First-principles data

Mg2BrCl3 [R-3m, rhombohedral], antisite Br on the Cl sublattice (Br_{Cl}), in the growth that favours it most by r2SCAN+rVV10 with HSE06 band edges -> formation energy with Fermi level in mid gap 0.00 eV
Ba2In5P5 [Pnma, orthorhombic], substitutional O on the P site (O_{P}), site 4c at 0.38 0.25 0.51, in the growth that favours it most by r2SCAN+rVV10 with HSE06 band edges -> formation energy with Fermi level in mid gap 2.38 eV
rock-salt PbTe [Fm-3m], Tm on Pb's site, in the growth that favours it most by r2SCAN+rVV10 with HSE06 band edges (remark: further charges may be stable) -> formation energy with Fermi level in mid gap -0.11 eV
Bi3InO6 [R-3], interstitial In, in the growth that favours it most by r2SCAN with HSE06 band edges (remark: further charges may be stable) -> formation energy with Fermi level in mid gap 2.41 eV